Computed values

compound & space group & case & functional & result \\
\hline
cubic Al1 Mn1 Os1 Ti1 & No. 216 & double counting: fixed, bands: pbesol, kelvin: 600 & PBEsol+DMFT at 600 K with a fixed double counting, paramagnetic & E$_g$ (DMFT, paramagnetic) 0.0 eV; long-time local moment from DMFT 2.23 μ_B; instantaneous on-site magnetic moment m$_{inst}$ (DMFT) 2.76 μ_B \\
monoclinic Mn6 N1 & No. 12 & - & PBEsol+DMFT at 600 K with a fixed double counting, paramagnetic & E$_g$ (DMFT, paramagnetic) 0.0 eV; maximum instantaneous local moment along a single axis (DMFT) 3.65 μ_B; maximum single-axis long-lived local moment of the paramagnetic phase from DMFT 3.46 μ_B \\
Mn2TaSi & Fm-3m & double counting: fixed, bands: pbesol, kelvin: 600 & PBEsol+DMFT at 600 K with a fixed double counting, paramagnetic & E$_g$ (DMFT, paramagnetic) 0.0 eV; DMFT mass enhancement 1.50; DMFT-calculated electronic heat capacity coefficient per f.u. 14.6 mJ/(mol K²); maximum single-axis long-lived local moment of the paramagnetic phase from DMFT 0.40 μ_B; maximum instantaneous local moment along a single axis (DMFT) 1.86 μ_B \\
trigonal Al1 Ge1 Mn6 Ti4 & No. 164 & double counting: fixed, bands: pbesol, kelvin: 600 & PBEsol+DMFT at 600 K with a fixed double counting, paramagnetic & E$_g$ (DMFT, paramagnetic) 0.0 eV; DMFT mass enhancement 1.46; DMFT-calculated electronic heat capacity coefficient per f.u. 33.8 mJ/(mol K²); maximum single-axis long-lived local moment of the paramagnetic phase from DMFT 0.46 μ_B; maximum instantaneous local moment along a single axis (DMFT) 2.03 μ_B \\